Crystal, System, Theory, Remark, Result
Ru(0001) substrate with a pseudomorphic Cu coating, -, RPBE, the same calculation in r2SCAN+rVV10 missed its lab check on wetting, "energy per atom to add ML 1, referenced to strain-free bulk metal (negative if wetting) -0.24 eV; energy per atom to add ML 2, referenced to strain-free bulk metal 0.01 eV; energy per atom to add ML 3, referenced to strain-free bulk metal 0.04 eV; Δγ = (EML/sub − E_sub − N E_bulk)/A -0.60 J/m^2; mean adatom binding energy in the first ML, gas-phase atom reference (positive = bound) 3.28 eV; energy per atom to bury the first monolayer beneath the top substrate layer 0.92 eV"
isolated neutral Co–Tl diatomic system, "lowest electronic state found, spin-unrestricted", scalar-relativistic Hartree-Fock, unlike r2SCAN's, net number of unpaired spins at a separation of 1 Å 4; net number of unpaired spins at a separation of 1.1 Å 4; net number of unpaired spins at a separation of 1.2 Å 4; net number of unpaired spins at a separation of 1.3 Å 4; net number of unpaired spins at a separation of 1.4 Å 4; net number of unpaired spins at a separation of 1.5 Å 4